LuNbTe₂ (space group #164); DFT-PBE; volume 24.2 Å³/atom